Calculated properties

When the scheelite-type CaZnF4(112)/cubic GeTe(111) interface is calculated with r2SCAN+rVV10 with HSE06 band edges, the valence band offset ΔEv (positive if lower in GeTe) is -5.26 eV and the conduction band offset ΔEc (positive if lower in GeTe) is 2.28 eV.
We ran r2SCAN+rVV10 with HSE06 band edges on the wurtzite-derived Zn2PN3(100)/rhombohedral KDyS2(10-14) interface (remark: 4f levels left out) and found that its valence band offset ΔEv (positive if lower in KDyS2) is 0.145 eV and its conduction band offset ΔEc (positive if lower in KDyS2) is 1.20 eV.
When the cubic Cs2PbCl6(110)/cubic PbSe(110) interface is calculated with r2SCAN+rVV10 with HSE06 band edges, the valence band offset ΔEv (positive if lower in PbSe) is -2.63 eV and the conduction band offset ΔEc (positive if lower in PbSe) is -0.514 eV.
When P63mc ZnO(11-20) on Pnma BaI2(100) is calculated with r2SCAN+rVV10 with HSE06 band edges, the valence band offset ΔEv (positive if lower in BaI2) is -0.635 eV and the conduction band offset ΔEc (positive if lower in BaI2) is -2.01 eV.
We ran r2SCAN+rVV10 with HSE06 band edges on I-42m Cu2CdGeTe4(110) on F-43m SiC(110), fit 2 and found that its valence band offset ΔEv (positive if lower in SiC) is 1.12 eV and its conduction band offset ΔEc (positive if lower in SiC) is -0.580 eV.
We ran r2SCAN+rVV10 with HSE06 band edges on P-4m2 Si3Ge(210) [diamond structure (310)] on Pm-3m KMgF3(100), fit 3 and found that its valence band offset ΔEv (positive if lower in KMgF3) is 5.80 eV and its conduction band offset ΔEc (positive if lower in KMgF3) is -3.17 eV.
We ran r2SCAN+rVV10 with HSE06 band edges on the B3 BeTe(110)/cubic GaP(110) interface and found that its valence band offset ΔEv (positive if lower in GaP) is 0.341 eV and its conduction band offset ΔEc (positive if lower in GaP) is 0.512 eV.
When P42/nmc ZrO2(101) on C2221 Y3TaO7(110) is calculated with r2SCAN+rVV10 with HSE06 band edges, the valence band offset ΔEv (positive if lower in Y3TaO7) is -0.567 eV and the conduction band offset ΔEc (positive if lower in Y3TaO7) is 0.0599 eV.